Task: estimate the GGA-PBEsol result for a neutral H interstitial in IrO2 (P42/mnm) (24-atom cell).
Answer: DOS near EF (about ±0.4 eV) 0.439 states/eV per atom